DFT results

CaMnNiAs$_2$ [I-4m2] by r2SCAN => g(E$_F$) 0.53 per eV per atom
PrMo2Si2C [P4/mmm] by r2SCAN => g(E$_F$) 0.46 per eV per atom
ScZrAu2 [P4/mmm] by r2SCAN => g(E$_F$) 0.64 per eV per atom
Ti$_2$Pt$_2$Cu$_2$InAl [P-4m2] by r2SCAN => g(E$_F$) 0.42 per eV per atom
Cu$_2$AuSnSe$_4$ [I-42m] by r2SCAN => g(E$_F$) 0.51 per eV per atom
Zr$_2$Ti$_3$Ru [R-3m] by r2SCAN => g(E$_F$) 1.08 per eV per atom
Zr$_4$SnGeC$_2$ [P-6m2] by r2SCAN => g(E$_F$) 0.31 per eV per atom
MnPt$_4$Cu$_4$ [I4/mmm] by r2SCAN => g(E$_F$) 0.51 per eV per atom